{"compound": "(Bi, Sc) co-substituted perovskite CaTiO3 (4 Bi on Ca sites and 4 Sc on Ti sites per 8 formula units)", "system": "one quasi-random structure, cell and atomic positions fully optimized", "method": "DFT (PBEsol)", "remark": "not checked against measurements; the perovskite cell's tilts and polarity may come from its cation order", "relative energy ΔE referenced to 0.5 perovskite CaTiO3 and 0.5 perovskite BiScO3 [meV per formula unit]": 98.8}